rhombohedral La6MoO12 (space group R-3) was studied in r2SCAN+rVV10, where its shear modulus μ equals 54 GPa and its elastic modulus (E) equals 144 GPa.

tetragonal BaGe2Mn2 (space group I4/mmm) was studied in r2SCAN meta-GGA, where its shear modulus μ equals 46 GPa and its elastic modulus (E) equals 109 GPa.

Li2SrGeTe4 (space group I-42m) was studied in r2SCAN meta-GGA, where its shear modulus μ equals 14 GPa and its elastic modulus (E) equals 36 GPa.

SrGeSe2 (space group P21/c) was studied in r2SCAN+rVV10, where its shear modulus μ equals 15 GPa and its elastic modulus (E) equals 38 GPa.

Within r2SCAN+rVV10, Ti3CBi (space group Pm-3m) is found to have a shear modulus μ of 39 GPa and an elastic modulus (E) of 107 GPa.

Within r2SCAN meta-GGA, Ti3GaC (space group Cmcm) is found to have a shear modulus μ of 115 GPa and an elastic modulus (E) of 278 GPa.

Within r2SCAN meta-GGA, hexagonal BaGeO9Si3 (space group P-6c2) is found to have a shear modulus μ of 70 GPa and an elastic modulus (E) of 180 GPa.

Within r2SCAN meta-GGA, NbVB3 (space group Cmcm) is found to have a shear modulus μ of 232 GPa and an elastic modulus (E) of 550 GPa.

Within r2SCAN meta-GGA, orthorhombic Cu2Er2Pb (space group Cmmm) is found to have a shear modulus μ of 34 GPa and an elastic modulus (E) of 89 GPa.

Within r2SCAN meta-GGA, orthorhombic IrMgNi (space group Imma) is found to have a shear modulus μ of 77 GPa and an elastic modulus (E) of 202 GPa.

orthorhombic Au7Li2Pd3 (space group Fmmm) was studied in r2SCAN meta-GGA, where its shear modulus μ equals 33 GPa and its elastic modulus (E) equals 91 GPa.

Within r2SCAN meta-GGA, hexagonal Al2Cu3Ti (space group P63/mmc) is found to have a shear modulus μ of 67 GPa and an elastic modulus (E) of 174 GPa.